V_O–2H complex near the interface of a-HfO2 on a-SiO2, within non-crystalline SiO2, 5.5 Å from interface no. 1; DFT-HSE06 (remark: one site in one model; the passivant doesn't stay bonded at the defect; its depth differs with its charge; not checked against measurements); total energy gain from adding 2 free H atoms, charge state +2 throughout: 7.03 eV; total binding energy with respect to 2 isolated H atoms (positive = stable), Fermi level at the a-HfO2 valence band edge: 8.41 eV
an O vacancy with added 2 H near the interface of Al2O3 on GaN(0001), 1.1 Å into the amorphous Al2O3 from interface 1, the Ga face, (0001), of GaN against Al2O3; DFT-r2SCAN (remark: one site in one model; includes a wider rearrangement of the stack; not checked against measurements); total energy gain from adding 2 free H atoms, charge state +1 throughout: 4.34 eV